Simulation summary

According to DD-RSH-CAM, a Rh atom occupying an Al lattice site in CuAu-ordered GaAlAs2 (space group #115) (alloy with an ordered atomic arrangement) (remark: less sure for a partly filled d or f shell) has a trap level E_t − E_v (+/0) of 0.45 eV, a trap depth E_c − E_t (+/0) of 1.57 eV, a trap level E_t − E_v (0/−) of 0.78 eV and a trap depth E_c − E_t (0/−) of 1.23 eV.
According to r²SCAN, Cr on Al's site in zinc-blende AlAs (space group F-43m) (net spin 2 μB at charge +1 and 3 μB at charge 0) (remark: may be a broken-symmetry spin state; this method missed its lab check) has a trap level E_t − E_v (+/0) of 0.41 eV and a trap depth E_c − E_t (+/0) of 1.40 eV.
According to HSE, a Gd atom occupying a Be lattice site in wurtzite BeO (remark: the host's gap may be too narrow; this method missed its lab check; 4f levels left out) has a trap level E_t − E_v (0/−) of 8.16 eV, a trap depth E_c − E_t (0/−) of 1.41 eV, a trap level E_t − E_v (−/2−) of 8.50 eV, a trap depth E_c − E_t (−/2−) of 1.07 eV, a trap level E_t − E_v (2−/3−) of 8.78 eV and a trap depth E_c − E_t (2−/3−) of 0.78 eV.
According to HSE, a Re atom occupying an In lattice site in cubic InAl3As4 (space group #215) (alloy with an ordered atomic arrangement) (remark: spin-orbit coupling matters here, and is left out; less sure for a partly filled d or f shell) has a trap level E_t − E_v (+/0) of 0.69 eV, a trap depth E_c − E_t (+/0) of 1.46 eV, a trap level E_t − E_v (0/−) of 1.77 eV and a trap depth E_c − E_t (0/−) of 0.38 eV.
At the G0W0 from r²SCAN + r²SCAN+rVV10 relaxation energies level, Cl at an interstitial site in orthorhombic GeAsSe (space group #52) (remark: a lower state may be missing; a charge may not be stable; not converged with the cell's size; not checked against measurements) shows a trap level E_t − E_v (+/0) of 1.44 eV and a trap level E_t − E_v (0/−) of 1.38 eV.
At the HSE level, a Tc atom occupying a Ga lattice site in GaP (charge-state-specific ground-state geometry) (remark: not checked against measurements) shows a trap level E_t − E_v (+/0) of 0.25 eV, a linear pressure coefficient of ε(+1/0) − E_VBM of -15 meV/GPa and a pressure coefficient of the (+1/0) transition level relative to the conduction band, as depth below the CBM of -5 meV/GPa.
According to DD-r²SCAN, the H–Ga complex (H_{i}–Ga_{Mg}) in MgO (charge-state-specific ground-state geometry) (remark: not checked against measurements) has a trap level E_t − E_v (0/2−) of 7.72 eV, a linear pressure coefficient of ε(0/-2) − E_VBM of 45 meV/GPa and a pressure coefficient of the (0/-2) transition level relative to the conduction band, as depth below the CBM of 20 meV/GPa.
According to r²SCAN with HSE06 band edges, a Ta atom occupying a Sc lattice site in cubic Sc2O3 (24d site, 6-fold O coordination, mean distance 2.12 Å) (remark: spin-orbit coupling matters here, and is left out; less sure for a partly filled d or f shell; a charge may not be stable; the host's gap may be too narrow) has a trap level E_t − E_v (2−/3−) of 5.67 eV and a trap depth E_c − E_t (2−/3−) of 0.02 eV.
According to HISS, Cr on Ti's site in tetragonal SrTiO3 (space group I4/mcm) (net spin 2 μB at charge 0 and 3 μB at charge -1) (remark: depends on the cell's size; may include a distortion of the host itself; this method missed its lab check) has a trap level E_t − E_v (0/−) of 1.38 eV and a trap depth E_c − E_t (0/−) of 2.68 eV.
According to HSE, the C–Al complex (C_{Si}–Al_{Si}) in alpha-quartz SiO2 (space group #154) (spin magnetic moments of 2 and 1 μB in charge states +1 and 0, respectively) has a trap level E_t − E_v (+/0) of 0.47 eV and a trap depth E_c − E_t (+/0) of 7.35 eV.
According to G0W0 from r²SCAN + r²SCAN+rVV10 relaxation energies, a Ni atom occupying an As lattice site in alpha-As2Te3 (4i site, CN = 6 (Te), mean d = 2.88 Å) (remark: spin-orbit coupling matters here, and is left out; less sure for a partly filled d or f shell; a charge may not be stable; not converged with the cell's size; not checked against measurements) has a trap level E_t − E_v (+/0) of 0.37 eV.
According to DD-r²SCAN, N at an interstitial site in HfZrO4 (space group #7) (total spin moment of 1 μB in the +2 charge state and 0 μB in the +1 charge state, with a metastable structure in the +1 charge state) has a trap level E_t − E_v (2+/+) of 1.92 eV and a trap depth E_c − E_t (2+/+) of 4.41 eV.
At the r²SCAN level, a Re atom occupying a Ga lattice site in monoclinic Ga2O3 (Ga site with 6 O ligands, mean bond length 2.00 Å, net spin moment 1 μB when the charge is +3 and 2 μB when it is +2) (remark: this method missed its lab check) shows a trap level E_t − E_v (3+/2+) of 0.50 eV and a trap depth E_c − E_t (3+/2+) of 2.52 eV.
According to r²SCAN+rVV10 + spin-orbit coupling, K adsorbed on free-standing single-layer GaSe (remark: such values missed their lab check) has a trap level E_t − E_v (+/−) of 2.22 eV, a trap depth E_c − E_t (+/−) of 0.34 eV and a CTL (+1/-1) w.r.t. vacuum of -3.83 eV.
At the HSE level, Co on Al's site in rhombohedral LaAlO3 (space group R-3c) (in its lowest form at each charge) (remark: not checked against measurements) shows a trap level E_t − E_v (0/−) of 2.64 eV.
According to HSE, Pd at an interstitial site in ferroelectric LiNbO3 (space group #161) (remark: a lower state may be missing; less sure for a partly filled d or f shell; a charge may not be stable; the host's gap is unsure; the guest may have taken a host atom's site; this method missed its lab check) has a trap level E_t − E_v (+/0) of 3.67 eV and a trap depth E_c − E_t (+/0) of 1.46 eV.
At the r²SCAN with HSE06 band edges level, a Nb atom occupying a Zn lattice site in cubic MgZn3Se4 (space group #215) (alloy with an ordered atomic arrangement) (remark: less sure for a partly filled d or f shell; a charge may not be stable; an unsure finite-size correction; the host's gap may be too narrow) shows a trap level E_t − E_v (3+/2+) of 0.21 eV and a trap depth E_c − E_t (3+/2+) of 2.43 eV.
At the HISS level, the vacancy–Fe complex (Vac_{Ga}–Fe_{Ga}) in GaN (spin magnetic moments of 3 and 2 μB in charge states +1 and 0, respectively) (remark: the spin is unsure; may be a broken-symmetry spin state; this method missed its lab check) shows a trap level E_t − E_v (+/0) of 1.26 eV and a trap depth E_c − E_t (+/0) of 2.79 eV.
At the HSE level, a pair of carbon atoms replacing neighboring sulfur atoms on opposite faces of a free-standing 2H-phase MoS2 monolayer (remark: a charge is only barely stable; such values missed their lab check) shows a trap level E_t − E_v (−/2−) of 2.14 eV, a trap depth E_c − E_t (−/2−) of 0.09 eV and a CTL (-1/-2) w.r.t. vacuum of -4.24 eV.
According to G0W0 from r²SCAN + r²SCAN relaxation energies, a Ba atom occupying an In lattice site in tetragonal InAlP2 (space group #115) (remark: not converged with the cell's size; not checked against measurements) has a trap level E_t − E_v (0/−) of 0.85 eV.
At the r²SCAN level, H at an interstitial site in theta-Al2O3 (space group #12) (spin magnetic moments of 1 and 0 μB in charge states 0 and -1, respectively) (remark: one charge is never the lowest (negative U); this method missed its lab check) shows a trap level E_t − E_v (0/−) of 2.51 eV and a trap depth E_c − E_t (0/−) of 3.06 eV.
According to DD-r²SCAN, Ge on Si's site next to P on Si's site in β-Si3N4 (space group P63/m) (net spin 0 μB at charge -1 and 1 μB at charge -2, in a metastable form at charge -2) (remark: it has rearranged away from the named sites; one charge is never the lowest (negative U)) has a trap level E_t − E_v (−/2−) of 6.05 eV and a trap depth E_c − E_t (−/2−) of 0.90 eV.
At the G0W0 from r²SCAN + r²SCAN+rVV10 relaxation energies level, a Bi atom occupying an Al lattice site in cubic Al4Sb3As (space group #215) (alloy with an ordered atomic arrangement) (remark: spin-orbit coupling matters here, and is left out; a charge may not be stable; not converged with the cell's size; not checked against measurements) shows a trap level E_t − E_v (2+/+) of 0.22 eV.
According to DD-r²SCAN, the Ti–Si complex (Ti_{Zr}–Si_{Zr}) in monoclinic ZrO2 (space group #14) (charge-state-specific ground-state geometry) (remark: not checked against measurements) has a trap level E_t − E_v (0/−) of 3.96 eV, a linear pressure coefficient of ε(0/-1) − E_VBM of 24 meV/GPa and a pressure coefficient of the (0/-1) transition level relative to the conduction band, as depth below the CBM of -22 meV/GPa.
At the HSE level, the S–Au complex (S_{Si}–Au_{Si}) in Si (charge-state-specific ground-state geometry) shows a trap level E_t − E_v (0/−) of 0.99 eV, a linear pressure coefficient of ε(0/-1) − E_VBM of -5 meV/GPa and a pressure coefficient of the (0/-1) transition level relative to the conduction band, as depth below the CBM of -13 meV/GPa.
According to G0W0 from r²SCAN + r²SCAN relaxation energies, a Ba atom occupying an Al lattice site in cubic Al8SbAs7 (space group #216) (ordered-alloy host, Wyckoff position 16e, coordinated by 4 As atoms (mean bond length 2.48 Å)) (remark: not converged with the cell's size; not checked against measurements) has a trap level E_t − E_v (0/−) of 0.93 eV.
According to HSE06 + a hydrogenic model with r²SCAN's band mass, Au at an interstitial site in InN (remark: an unsure finite-size correction; a lower state may be missing; spin-orbit coupling matters here, and is left out; less sure for a partly filled d or f shell; this method missed its lab check) has a trap level E_t − E_v (+/0) of 0.68 eV and a trap depth E_c − E_t (+/0) of 0.00 eV.
At the DD-RSH-CAM level, Pd on Bi's site in BiSbTe3 (space group P2/m) (an ordered alloy) (remark: an unsure finite-size correction; spin-orbit coupling matters here, and is left out; less sure for a partly filled d or f shell; a charge may not be stable; this method missed its lab check) shows a trap level E_t − E_v (−/2−) of 0.30 eV, a trap depth E_c − E_t (−/2−) of 0.17 eV, a trap level E_t − E_v (2−/3−) of 0.34 eV and a trap depth E_c − E_t (2−/3−) of 0.13 eV.
At the dielectric-dependent range-separated hybrid r²SCAN level, niobium substituting for molybdenum in a free-standing 2H Janus MoSSe single layer (remark: a charge is only barely stable; such values missed their lab check) shows a trap level E_t − E_v (+/0) of 0.13 eV, a trap depth E_c − E_t (+/0) of 2.46 eV and a CTL (+1/0) w.r.t. vacuum of -6.21 eV.
According to DD-r²SCAN, a Si atom occupying a B lattice site in c-BN (spin magnetic moments of 0 and 1 μB in charge states +1 and 0, respectively) (remark: one charge is never the lowest (negative U)) has a trap level E_t − E_v (+/0) of 6.34 eV and a trap depth E_c − E_t (+/0) of 0.34 eV. In the lab, BN (cubic, F-43m) shows a defect level below the conduction band of 0.24 eV (for Si, donor, activation energy).
According to r²SCAN with HSE06 band edges, Cd on Ba's site in tetragonal BaTiO3 (space group P4mm) (remark: the perfect host is probably unstable at 0 K; the carriers may be the host's own; a charge may not be stable; the host's gap is unsure; the carriers probably lie mostly on the host's atoms) has a trap level E_t − E_v (2+/0) of 0.54 eV and a trap depth E_c − E_t (2+/0) of 2.76 eV.
At the HSE level, Nb on In's site in zinc-blende InP (space group F-43m) (net spin 1 μB at charge +1 and 2 μB at charge 0) shows a trap level E_t − E_v (+/0) of 0.62 eV and a trap depth E_c − E_t (+/0) of 0.73 eV.